Computed values

r2SCAN+rVV10 run on La₂O₂Te(101) grown on InSe(0001) [P6₃/mmc] finished: work of separation = 0.362 J/m², shortest distance across = 3.29 Å, interface dipole = -1.23 eV
r2SCAN+rVV10 run on Cu₃Ge(100) grown on PbSb₂O₆(11-20) (remark: this method failed a lab check: work of separation) finished: work of separation = 1.33 J/m²
r2SCAN run on C₃Pa₂Y [I4/mmm, #139] finished: shear modulus = 85 GPa, Young's modulus = 219 GPa
r2SCAN+rVV10 run on SrF₂(111) grown on WS₂(0001) finished: work of separation = 0.268 J/m², shortest distance across = 2.94 Å, interface dipole = 0.193 eV
r2SCAN+rVV10 with HSE06 band edges run on monolayer WSi2N4 on Ir(100) (remark: this method failed a lab check: a barrier's change between two contacts, against spectra) finished: electron barrier = 1.87 eV, hole barrier = 0.825 eV
r2SCAN+rVV10 run on perovskite CaSnO₃(100) grown on YScO₃(001), fit 4 finished: work of separation = 3.15 J/m², shortest distance across = 2.07 Å, interface dipole = 0.266 eV
r2SCAN+rVV10 with HSE06 band edges run on RhSi(110) deposited on SrTiO₃(110) (remark: this method failed a lab check: a barrier's change between two metals on one substrate) finished: electron barrier = 0.0806 eV, hole barrier = 3.25 eV
r2SCAN+rVV10 with HSE06 band edges run on Fm-3m AgBr(100) on Cmcm BaZnOS(010) finished: valence offset (film less substrate) = -0.0187 eV, conduction offset (film less substrate) = -1.45 eV
DD-r2SCANH run on B₄C [C2, #5] finished: excess of the least direct gap over the band gap by DD-r2SCANH = 0.12 eV
r2SCAN+rVV10 run on LaOCl(001) grown on rhombohedral InSe(0001) finished: work of separation = 0.188 J/m², shortest distance across = 3.45 Å, interface dipole = 0.0733 eV
r2SCAN+rVV10 run on Al(111) grown on SrPd₂(111) finished: work of separation = 2.53 J/m², shortest distance across = 2.48 Å, contact potential = 1.14 eV
r2SCAN+rVV10 run on interface between Hf(0001) and orthorhombic perovskite-type LaScO₃(001) (remark: this method failed a lab check: a work of adhesion's change between two substrates) finished: work of separation = 2.30 J/m², work of adhesion (at most twice the metal's surface energy) = 2.30 J/m², contact angle = 86.5 degrees
r2SCAN run on ZrCuSiAs-type AsMnOSm (remark: 4f moments left out) finished: net magnetic moment = 0.00 μB per atom
r2SCAN+rVV10 with HSE06 band edges run on Pt(111) deposited on V₂O₅(001) (remark: this method failed a lab check: a barrier's change between two metals on one substrate) finished: electron barrier = 0.352 eV, hole barrier = 2.48 eV
r2SCAN+rVV10 run on monolayer BiTeI stacked on monolayer GaSe finished: binding energy = 11.0 meV/Å², spacing = 3.66 Å, interface dipole = 0.00203 eV
r2SCAN+rVV10 run on InSe(0001) [P6₃/mmc] grown on trigonal La₂O₃(01-11), fit 2 finished: work of separation = 0.358 J/m², shortest distance across = 3.07 Å, interface dipole = 0.303 eV
r2SCAN run on SiTi₃ [I-4, #82] finished: bulk modulus = 130 GPa
r2SCAN run on Cs3LiGe9 [P4] finished: density = 3.54 g/cm³, cohesive energy = 3.13 eV/atom
r2SCAN+rVV10 run on MgGeAs₂(100) grown on Ba₂TiO₄(010) finished: work of separation = 0.981 J/m², shortest distance across = 1.81 Å, interface dipole = 2.03 eV
r2SCAN+rVV10 with HSE06 band edges run on P63/mmc Hf(10-11) on Fm-3m MgO(100) (remark: this method failed a lab check: a barrier's change between two metals on one substrate) finished: electron barrier = 2.13 eV, hole barrier = 4.56 eV
r2SCAN+rVV10 run on Ti(10-11) grown on In₂O₃(110) (remark: this method failed a lab check: work of separation) finished: work of separation = 5.04 J/m²
r2SCAN+rVV10 with HSE06 band edges run on TiS₃(101) on an In₂O₃(100) substrate, fit 2 finished: valence offset (film less substrate) = 2.14 eV, conduction offset (film less substrate) = 0.626 eV
r2SCAN+rVV10 run on NaCl(110) grown on ZnF₂(110), fit 2 finished: work of separation = 0.521 J/m², shortest distance across = 2.30 Å, interface dipole = -1.14 eV
r2SCAN+rVV10 with HSE06 band edges run on TiO₂(100) [P4₂/mnm] on a Zn₂V₂O₇(110) substrate, fit 2 finished: valence offset (film less substrate) = 0.101 eV, conduction offset (film less substrate) = 0.0243 eV